## HfO2(001) (monoclinic phase, bare surface), etch step HF(g) → F (on 2 Hf) + H (on 1 O) (HF splitting its H-F bond, starting over Hf and O), 1.06 nm^2 surface supercell
ωB97M-V//r2SCAN+rVV10 results
remark: not checked against measurements; other bonds change too; the surface is metastable, as it has a lower form
energy of the same dissociation (from the separated reactants to its lowest product found, which may be bonded otherwise than in the equation): -3.16 eV

## amorphous InGaZnO4 with an OH coverage of 6.9 nm⁻², etch step HCl(g) → Cl (held as an anion, near the surface but with no covalent bond to it) + H (on 1 O) (HCl splitting its H-Cl bond, starting over Ga and O), 1.16 nm^2 surface supercell
ωB97M-V//r2SCAN+rVV10 results
remark: not checked against measurements; one patch of a glass that a learned potential made; other bonds change too; the surface is metastable, as it has a lower form
energy of the same dissociation (from the separated reactants to its lowest product found, which may be bonded otherwise than in the equation): -1.97 eV

## fluorinated anatase TiO2(001), with 4.7 terminal F per nm², etch step HF(g) → F (on 1 Ti) + H (on 1 O) (HF splitting its H-F bond, starting over Ti and O), 1.28 nm² cell
ωB97M-V//r2SCAN+rVV10 results
remark: not checked against measurements; other bonds change too
energy of the same dissociation (from the separated reactants to its lowest product found, which may be bonded otherwise than in the equation): -1.00 eV

## fluorinated wurtzite ZnO(0001), with 5.6 bridging F per nm², etch step *ZnF + HF(g) → *ZnF-F + H (on 1 O) (HF splitting its H-F bond), at a site with one O that starts bonded to Zn at 1.93, Zn at 1.93, Zn at 1.93 and Zn at 1.98 Å, 1.08 nm² cell
HSE06-D3(BJ)//r2SCAN+rVV10 results
remark: not checked against measurements; other bonds change too; the polar slab has an unscreened field
energy of the same dissociation (from the separated reactants to its lowest product found, which may be bonded otherwise than in the equation): -0.82 eV